crystal, symmetry, system, functional, remark, total magnetic moment per cell [Bohr magnetons], largest local magnetic moment (spin contribution) [Bohr magnetons]
scandium yttrium aluminum nitride (Sc3YAl2N6), No. 8, "C atom occupying a N lattice site (site 6 of 6), 16.7% C doping", rSCAN, -, 1, 0.436
ordered Sn0.375Si0.125Ge0.5, No. 8, "neutral Sn-site vacancy (site 3 of 3), 32 atoms/cell", HSE06, doubtful, 0.478, 0.057
ordered AlP0.75As0.25, No. 115, "neutral antisite P on the Al sublattice (next to 4 P), biaxially strained by +1.5% in the (001) plane, cell of 32 atoms", PBE, doubtful, 0.218, 0.026
ordered LiCl0.8Br0.2, No. 139, "neutral Li-site vacancy (next to 6 Cl), 50 atoms/cell", LDA, doubtful, 0.436, 0.045
InPS4, No. 5, "As atom occupying a S lattice site (site 1 of 2), 12.5% As-doped, under +0.75% (100) epitaxial strain", LDA, -, 1, 0.738
ordered Mg0.2Zn0.8O, No. 160, "neutral Zn-site vacancy (site 2 of 4), 30 atoms/cell", rSCAN, -, 1.932, 0.250
aluminum nitride, No. 216, "Si atom occupying a N lattice site, 1/16 substitution", PBE+D3(BJ), -, 1, 0.487
In5P3As2, Cm, "neutral P vacancy (site 2 of 3), 30-atom cell", optB86b-vdW, doubtful, 0.301, 0.024
TiS2, -, "neutral S vacancy in a sheet, 48-atom cell", PBEsol, "doubtful: the moment doesn't fit the electron count, so bands are partly filled on this k-mesh", 0.970, 0.060
2H-aluminium phosphide, -, "Ge atom occupying a P lattice site, 1/18 substitution", PBE, doubtful, 0.500, 0.072
TiGeO4, No. 65, "neutral Ti-site vacancy, 24 atoms/cell", vdW-DF, "doubtful: the moment doesn't fit the electron count, so bands are partly filled on this k-mesh", 3.527, 0.647
Ba2ZrSnO6, Fm-3m, "Sb substituting for Sn, 1 in 4", r2SCAN, doubtful, 0.407, 0.072
ordered Sc0.5Al0.5N, No. 156, "S atom occupying a N lattice site (next to 3 Al and 1 Sc), 1/18 substitution", LDA, doubtful, 0.009, 0.002
zinc antimonite, No. 135, "Pb atom occupying a Sb lattice site, 1/8 substitution", RPBE, doubtful: the cell isn't fully relaxed, 0.996, 0.246
ordered Mg0.5Zn0.5O, No. 156, "Fe atom occupying a Zn lattice site, 1/9 substitution", RPBE, "doubtful: the moment doesn't fit the electron count, so bands are partly filled on this k-mesh", 4.131, 3.655
In2GaAlO6, R3, "Hg substituting for Al, 1 in 4", revPBE, -, 1, 0.164